DFT results

interstitial O near the interface of SiO2 with the ±c faces of 4H-SiC, 7.2 Å into the 4H-SiC from interface 1, the Si face, (0001), of 4H-SiC against SiO2, bonded to 1 C + 2 Si at charge +2, bonded to 4 Si at charge -2 by TASK (remark: one site in one model; one charge is only metastable; the same calculation in HSE06 missed its lab check) => 0/-1 CTL referenced to the 4H-SiC VBM 3.74 eV